Q: What does HSE06+SOC give for holes in Sr2SiSe2S2 (space group P21/m)?
A: The Seebeck coefficient at 900 K and a carrier concentration of 1e+18 cm⁻³ is 706 μV K⁻¹, the Seebeck coefficient at 900 K and a carrier concentration of 1e+19 cm⁻³ is 507 μV K⁻¹, the Seebeck coefficient at 900 K and a carrier concentration of 1e+20 cm⁻³ is 310 μV K⁻¹ and the Seebeck coefficient at 900 K and a carrier concentration of 1e+21 cm⁻³ is 120 μV K⁻¹.

Q: What does HSE06+SOC give for electrons in 3R β-CuSCN (space group R3m)?
A: The Seebeck coefficient at 900 K and a carrier concentration of 1e+18 cm⁻³ is -820 μV K⁻¹, the Seebeck coefficient at 900 K and a carrier concentration of 1e+19 cm⁻³ is -621 μV K⁻¹, the Seebeck coefficient at 900 K and a carrier concentration of 1e+20 cm⁻³ is -423 μV K⁻¹ and the Seebeck coefficient at 900 K and a carrier concentration of 1e+21 cm⁻³ is -227 μV K⁻¹.

Task: estimate the HSE06+SOC result for electrons in KYTe2 (space group R-3m).
Answer: Seebeck coefficient at 900 K and a carrier concentration of 1e+18 cm⁻³ -677 μV K⁻¹, Seebeck coefficient at 900 K and a carrier concentration of 1e+19 cm⁻³ -479 μV K⁻¹, Seebeck coefficient at 900 K and a carrier concentration of 1e+20 cm⁻³ -284 μV K⁻¹ and Seebeck coefficient at 900 K and a carrier concentration of 1e+21 cm⁻³ -116 μV K⁻¹

Task: estimate the r2SCAN+SOC result for p-type carriers in PbSe3 (space group P21/m, monoclinic) (remark: The undoped crystal's own electrons and holes change the coefficient by 10 μV/K or more up to 10¹⁸ per cm³ at 300 K, up to 10¹⁹ at 600 K and up to 10²⁰ at 900 K, and the second set's often at heavier doping and lower temperature too. Those values hang on the gap, and on giving electrons and holes the same relaxation time. r2SCAN usually makes a gap too narrow. HSE06 gives these bands a gap of 0.39 eV).
Answer: Seebeck coefficient at 900 K and a carrier concentration of 1e+18 cm⁻³ 98 μV K⁻¹, Seebeck coefficient at 900 K and a carrier concentration of 1e+19 cm⁻³ 134 μV K⁻¹, Seebeck coefficient at 900 K and a carrier concentration of 1e+20 cm⁻³ 242 μV K⁻¹ and Seebeck coefficient at 900 K and a carrier concentration of 1e+21 cm⁻³ 107 μV K⁻¹